Calculated properties

Be2HgZn3S6(100) surface (space group C2), d_slab = 5.6 Å by HSE06 => electron affinity χ 3.48 eV